At the r²SCAN level, AcScTeO6 (space group P312) (-2% uniaxial strain along [0001]) (remark: without LO-TO splitting) shows a top optical phonon of 704 cm-1. At the HSE level, AlGa4P4Sb (space group Imm2) (-3% biaxial strain in the (001) plane) (remark: without LO-TO splitting) shows a top optical phonon of 464 cm-1. At the PET-OMat-S (machine-learned potential) level, RhCu7 (space group Fm-3m) (remark: without LO-TO splitting) shows a top optical phonon of 265 cm-1. At the SevenNet-0 (machine-learned potential) level, Ba3Bi2 (space group P-3m1) (on the lattice of Sr3Bi2) (remark: without LO-TO splitting) shows a top optical phonon of 82 cm-1. At the GGA-PBEsol level, Al3CuIrW (space group P2/m) (remark: without LO-TO splitting) shows a top optical phonon of 380 cm-1. At the LDA level, Al2Co2Si (space group P-3m1) (remark: without LO-TO splitting) shows a top optical phonon of 401 cm-1. According to GGA-PBEsol, Ba2ZnH6 (space group P-3m1) (+2.4% biaxial strain in the (0001) plane) (remark: without LO-TO splitting) has a top optical phonon of 1168 cm-1. At the PET-OMat-S (machine-learned potential) level, Sc5Co4Cu (space group P4/mmm) (remark: without LO-TO splitting) shows a top optical phonon of 303 cm-1.